Computed values

Within harmonic transition-state theory on RPBE//rev-vdW-DF2, the reaction RuCl$_{2}$* → RuCl* + Cl* on Ru/Si-terminated CsCl-type RuSi(110) is found to have a log10 of the rate constant of the forward reaction in s⁻¹ at 200 °C of 4.0, a log10 of the rate constant of the forward reaction in s⁻¹ at 300 °C of 5.6, a log10 of the rate constant of the forward reaction in s⁻¹ at 400 °C of 6.7 and a log10 of the backward rate constant in site⁻¹ s⁻¹ at 300 °C and unit coverages of 7.8.